Simulation summary

[r²SCAN] CaNb2O6 (space group P-3): magnetic moment per atom = 0.00 μ_B/atom
[PBEsol] LiTi4N4 (space group No. 87): magnetic moment per atom = 0.00 μ_B/atom
[r²SCAN] Fe3Co2 (space group No. 166): magnetic moment per atom = 2.43 μ_B/atom
[r²SCAN] Co2TiO6 (space group No. 14): magnetic moment per atom = 0.22 μ_B/atom
[r²SCAN] Sr2CaHgB4O10 (space group No. 2): magnetic moment per atom = 0.00 μ_B/atom
[r²SCAN] Fe2BeSi3 (space group P-3m1): magnetic moment per atom = 0.00 μ_B/atom
[r²SCAN] LuYGaSbO7 (space group No. 74): magnetic moment per atom = 0.00 μ_B/atom
[r²SCAN] Zn2SiS2 (space group No. 160): magnetic moment per atom = 0.00 μ_B/atom
[r2SCAN+rVV10] Y5Bi4Te5 (space group No. 139): magnetic moment per atom = 0.00 μ_B/atom
[HSE06] bixbyite Al2O3: magnetic moment per atom = 0.00 μ_B/atom
[r2SCAN+U+rVV10] layered LiCoO2: magnetic moment per atom = 0.00 μ_B/atom
[r2SCAN+rVV10] RbPd2S3 (space group No. 166): magnetic moment per atom = 0.00 μ_B/atom
[r2SCAN+rVV10] NdBiTe (space group No. 129) (remark: 4f moments left out): magnetic moment per atom = 0.00 μ_B/atom
[r²SCAN] Cs4Al3Ti4BO16 (space group I-42m): magnetic moment per atom = 0.00 μ_B/atom
[r²SCAN] BaAg4Al4 (space group No. 97): magnetic moment per atom = 0.00 μ_B/atom
[r²SCAN] Ti2V8O15 (space group No. 15): magnetic moment per atom = 0.00 μ_B/atom
[r²SCAN] ZnMnS2 (space group No. 122): magnetic moment per atom = 0.00 μ_B/atom
[r²SCAN] WRe2O6 (space group No. 136): magnetic moment per atom = 0.00 μ_B/atom
[HSEsol] Sn2OF2 (space group C2/m): magnetic moment per atom = 0.00 μ_B/atom
[r²SCAN] BaPb4Te5 (space group Immm): magnetic moment per atom = 0.00 μ_B/atom
[r²SCAN] Sr3WO6 (space group No. 167): magnetic moment per atom = 0.00 μ_B/atom
[r²SCAN] Zn2SnSi2As2Se (space group No. 115): magnetic moment per atom = 0.00 μ_B/atom
[HSE06] Li3Sc4Ni4Zn3Sb7 (space group No. 44): magnetic moment per atom = 0.00 μ_B/atom
[r²SCAN] KNaV2W2O12 (space group Pc): magnetic moment per atom = 0.00 μ_B/atom
[r2SCAN+rVV10] Li2CaSnS4 (space group No. 121): magnetic moment per atom = 0.00 μ_B/atom
[r2SCAN+rVV10] half-Heusler ZrNiSn: magnetic moment per atom = 0.00 μ_B/atom
[r²SCAN] Zn2Be11S12 (space group No. 5): magnetic moment per atom = 0.00 μ_B/atom
[optB88-vdW] Bi2GeTe4 (space group No. 166): magnetic moment per atom = 0.00 μ_B/atom
[r²SCAN] Hg2Nb2O7 pyrochlore: magnetic moment per atom = 0.00 μ_B/atom
[r2SCAN+rVV10] HgGeS (space group No. 11): magnetic moment per atom = 0.00 μ_B/atom
[r2SCAN+rVV10] KIn3Cl6 (space group No. 26): magnetic moment per atom = 0.00 μ_B/atom
[rev-vdW-DF2] 1T-TaSe2: magnetic moment per atom = 0.00 μ_B/atom